Simulation summary

optB86b-vdW gives La₂NiIn₅Ga₅ (space group I4̄m2, tetragonal) a calculated band gap of 0.00 eV. HSE06 gives cubic Na₃SbSe₄ ((001) biaxial strain, ε = -1.2%) a calculated band gap of 1.80 eV. revPBE predicts that IrAl₂ (space group P4/mmm, tetragonal) has a calculated band gap of 0.00 eV. mBJ gives Sc₃BN₄ (space group Amm2, orthorhombic) a calculated band gap of 1.29 eV. HSE06+D3(BJ) predicts that InScN2 (space group P3m1) has a calculated band gap of 2.20 eV. revTPSS predicts that Pb₂ZrRuO₆ (space group P4/mmm, tetragonal) has a calculated band gap of 0.00 eV. MS2 gives antiperovskite Sc₃InN ((001) biaxial strain, ε = +1%) a calculated band gap of 0.00 eV. r2SCAN gives Ag2CuAl9 (space group P4/mmm) (+2.4% biaxial strain in the (001) plane) a calculated band gap of 0.00 eV. r2SCAN+D3(BJ) gives HgSiN₂ (space group P3m1, trigonal) (under 10 GPa pressure) a calculated band gap of 0.00 eV. r2SCAN predicts that AlBP₂ (space group P4̄m2, tetragonal) has a calculated band gap of 0.96 eV. GFN1-xTB (tight binding) gives AlB₃As₄ (space group Pmm2, orthorhombic) (under 1.5 GPa pressure) a calculated band gap of 0.00 eV. HSE06@PBE predicts that ordered Hf₀.₂₅Zr₀.₇₅O₂ (space group P4̄2m, tetragonal) has a calculated band gap of 6.15 eV.